clean CoSi$_{2}$(111) surface with Si–Co–Si trilayer termination, surface Si atom (bonded to 3 Co and Si, and to Ni of the adsorbate; 0.1 Å above the adsorbate-free surface's top heavy atom) beside intact adsorbed NiCp2, coverage 0.91 × 10¹⁴ cm⁻² by r2SCAN+rVV10 (remark: partly dissociated, with a bond stretched by over 18%) => Si-Co bond length (min) 2.23 Å, length of the longest silicon–cobalt bond 2.31 Å, length of the Si–Si bond 2.57 Å, d(Si–Ni_ads) 2.30 Å